First-principles data

[DFT-r2SCAN] Co2Fe3Y (P6/mmm, #191): nearest-neighbour Fe–Co distance = 2.45 Å, nearest-neighbour Y–Co distance = 2.92 Å